Simulation summary

Calculations on Ti diffusion along the Σ11 (113)[1-10] symmetric tilt grain boundary in fcc Al with RPBE (remark: the same calculation in r2SCAN missed its lab check; may depend on the cell's width) yield a Ti interstitial(cy) migration barrier along [11̄0] of 0.60 eV and a Ti interstitial(cy) migration barrier along [332̄] of 1.30 eV. With r2SCAN meta-GGA, we obtain for Ti diffusion along the (21-31) twin boundary in hcp Ru (remark: this method missed its lab check; may depend on the cell's width) a Ti interstitial(cy) migration barrier along [1̄21̄3̄] of 1.27 eV and a migration barrier of the Ti interstitial or interstitialcy (in the plane, perpendicular to [-12-1-3]) of 1.54 eV.